Simulation summary

- an O vacancy in amorphous In-Ga-Zn oxide (In:Ga:Zn = 1:2:1), mean over samples, Fermi level at the conduction band minimum, against ½O2: DFT (r2SCAN) (remark: a learned potential made the glass; not checked against measurements) formation energy at the most stable site (charge +2) 2.17 eV, formation energy at the most stable site (charge 0) 2.75 eV
- CH3CH(O)CH2NCH_ad → CH3CH(O)CH2NC_ad + H_ad on δ-Ni2Si (100) (Ni-terminated, axes b < a < c): r²SCAN+rVV10//rev-vdW-DF2 (remark: the same calculation in rev-vdW-DF2 missed its lab check) activation barrier from the adsorbed reactant 0.88 eV
- α-quartz SiO2(0001) with 9.7 geminal silanols per nm², band of the bend of OH bonded to Si (the higher in wavenumber of 2 such; 7 modes per cell), in-plane cell area of 1.4 nm²: rev-vdW-DF2 (remark: such values missed their lab check in r2SCAN+rVV10) harmonic wavenumber (intensity-weighted mean) 1076 cm-1
- amorphous form of In2O3, In atom (bonded to 6 O; 2.35 Å from the defect) at an O vacancy (charge +2; the missing O was bonded to 4 In; nearest metals In at 2.0 Å, In at 2.4 Å, In at 2.5 Å, In at 2.7 Å and In at 3.2 Å): LAK on r²SCAN geometries (remark: such values missed their lab check, which had only other elements; a learned potential made the glass; includes a lasting rearrangement of the glass) quadrupole coupling C_Q of ¹¹⁵In 290 MHz
- gas-phase reaction SiCl3(CH2CH2CH3) + cyclo[CH2SiH2CH2SiH2] → SiCl2(CH2CH2CH3)(CH2SiH2CH2SiH2Cl), second reactant: a molecular model of a carbosilane ring of two Si; surface modeled: a low-k organosilicate: ωB97X-D3(BJ) Hirshfeld charge on the less positive Si at the reaction site in the product 0.34 e, Hirshfeld charge on the more positive Si at the reaction site in the product 0.37 e
- HfO2:Ca (3.12 cat%) in the monoclinic P21/c phase with compensating V_O on 1.56% of sites, on a (001) polar-phase template at +2% epitaxial strain, in its own energetically favored orientation, one Hf31CaO63 quasirandom configuration: HSE06 on r²SCAN+rVV10 geometries (remark: not checked against measurements) energy relative to the polar Pca21 film -87.4 meV per formula unit
- O-site vacancy in an amorphous InGaZnO4 model cooled at 270 K/ps, simulation cell of 168 atoms, sample ID 7: hybrid DFT (HSE06) (remark: a learned potential made the glass; not checked against measurements; the RPA puts such levels lower in energy; corrected for the glass's own relaxation) transition level below conduction band (+2/0, between each charge's most stable site) -0.24 eV
- cyclo[C(CH2CH3)CH2CH2CH2CH2CH] adsorbed on Mo(111): r²SCAN+rVV10//rev-vdW-DF2 (remark: the same calculation in rev-vdW-DF2 missed its lab check on binding energies) harmonic free energy of adsorption at 10 Pa (200 °C) -0.45 eV, harmonic free energy of adsorption at 10 Pa (300 °C) -0.15 eV, harmonic free energy of adsorption at 10 Pa (400 °C) 0.14 eV